According to r2SCAN, the (110) surface of CuSnBiTe3 [P21/m] (7.7 Å film) has a VBM depth below vacuum of 4.76 eV.
According to TASK, the NiRuTi2Sb2(110) surface [I-42d] (10.6 Å film) has a VBM depth below vacuum of 3.91 eV.
According to r2SCAN+D4, the BiAgSr2(110) surface [Fm-3m] (5.6 Å film) has a VBM depth below vacuum of 2.92 eV.
At the PBEsol level, the SnSrF6(001) surface [Fm-3m] (17.5 Å film) shows a VBM depth below vacuum of 9.11 eV.
According to HSE06, the Ga2InAs2Sb(100) surface [Imm2] (8.4 Å film) has a VBM depth below vacuum of 5.11 eV.
According to HISS, the (11-20) surface of RbTlI2 [R3m] (12.3 Å film) has a VBM depth below vacuum of 5.88 eV.
At the LDA level, a freestanding sheet of Pt3SnS2Se6 [Pm] (2 layers) (remark: doubtful) shows a VBM depth below vacuum of 5.82 eV.
At the HSE12s level, the (001) surface of CaLaAgTe3 [P21/m] (9.5 Å film) shows a VBM depth below vacuum of 5.39 eV.
According to HSE06, the (100) surface of Rb3AuI2 [I4/mmm] (7.6 Å film) has a VBM depth below vacuum of 4.85 eV.
According to r2SCAN, the (100) surface of Cu2InAlTe4 [I-4] (9.1 Å film) has a VBM depth below vacuum of 4.86 eV.
According to LDA, a freestanding sheet of Sb2SSeTe [C2/m] (1 layer) has a VBM depth below vacuum of 5.22 eV.
According to HSE06, the (100) surface of tetragonal zircon BiVO4 [I41/amd] (7.3 Å film) has a VBM depth below vacuum of 8.21 eV.
According to PBEsol, the Ta2CuO6(100) surface [Imm2] (11.3 Å film) has a VBM depth below vacuum of 6.66 eV.
According to r2SCAN+rVV10, a sheet of HgGaTeI [P3m1] (2 layers) (remark: doubtful) has a VBM depth below vacuum of 4.96 eV.
According to r2SCAN+D3(BJ)-ATM, the AgRbH2Br4(010) surface [I222] (12.1 Å film) has a VBM depth below vacuum of 6.01 eV.
At the vdW-DF-C09 level, the scheelite WSrO4(101) surface (9.8 Å film) shows a VBM depth below vacuum of 5.67 eV.
According to HSE06, the ZnBeS2(010) surface [Pmc2_1] (6.3 Å film) has a VBM depth below vacuum of 6.71 eV.
At the r2SCAN level, a freestanding sheet of MoWSSe3 (remark: doubtful) shows a VBM depth below vacuum of 5.74 eV.
According to LDA, the (010) surface of Cd4HgS4Te [Cm] (4.2 Å film) has a VBM depth below vacuum of 5.97 eV.
At the PBEsol level, the (010) surface of Al5As3Sb2 [Cm] (4.2 Å film) shows a VBM depth below vacuum of 5.38 eV.
According to PBEsol, the HgPb2O2Cl2(110) surface [C2/m] (7.3 Å film) has a VBM depth below vacuum of 6.77 eV.
At the LDA level, a freestanding sheet of SbSeCl [R-3m] (2 layers) shows a VBM depth below vacuum of 6.01 eV.
At the PBEsol level, the Si(010) surface [P2_1/m] (3.8 Å film, hydrogen-capped) shows a VBM depth below vacuum of 5.57 eV.
According to LDA, the (100) surface of LaS2 [Pnma] (12.1 Å film) has a VBM depth below vacuum of 4.34 eV.
According to r2SCAN+D3(BJ), a freestanding sheet of SnCu2Br6 [R-3] (2 layers) has a VBM depth below vacuum of 5.97 eV.
According to rVV10, a freestanding sheet of In2TeS [R3m] (1 layer) (remark: doubtful) has a VBM depth below vacuum of 5.87 eV.
According to HISS, the Zn3HgCdTe5(11-20) surface [R3m] (4.4 Å film) has a VBM depth below vacuum of 6.07 eV.
At the HISS level, the YHOS(010) surface [P2_1/m] (9.7 Å film) shows a VBM depth below vacuum of 5.88 eV.
At the HSE06 level, the RuLiRbF6(11-20) surface [P312] (10.6 Å film) shows a VBM depth below vacuum of 7.37 eV.
At the PBEsol level, a thin (100)-oriented layer of HgCd2Te3 (about 14 Å thick ({11-20} on the underlying hexagonal axes), with Se for the outermost Te) shows a VBM depth below vacuum of 5.36 eV.
According to r2SCAN+D3(BJ)-ATM, the Zn2CdMg2Se5(11-20) surface [R3m] (8.2 Å film) has a VBM depth below vacuum of 6.09 eV.
At the HISS level, the Sn3GeSe4(110) surface [P2/c] (10.5 Å film) shows a VBM depth below vacuum of 4.50 eV.